Task: estimate the r2SCAN with HSE06 band edges result for antisite Se on the S sublattice in Ag2Ga2Se3S [C2, monoclinic] (in the growth environment that most promotes this defect).
Answer: E_form (E_F at midgap) -0.03 eV

Q: What does r2SCAN+rVV10 with HSE06 band edges give for a Ni substitutional on Mg in ordered Mg0.75Hg0.25Te [P-43m, cubic] (in the growth environment that most promotes this defect)?
A: The E_form (E_F at midgap) is 0.91 eV.

Task: estimate the r2SCAN with HSE06 band edges result for a vanadium substitutional on In in InN (in equilibrium with the host's decomposition products) (remark: further charges may be stable; Its formation energy is below zero at every Fermi level, so either the crystal takes up this defect in bulk, or a competing phase that would limit it isn't listed).
Answer: E_form (E_F at midgap) -1.29 eV

Task: estimate the r2SCAN with HSE06 band edges result for an In substitutional on Sn in β-SnB4O7 (in the growth environment that most promotes this defect).
Answer: E_form (E_F at midgap) 0.98 eV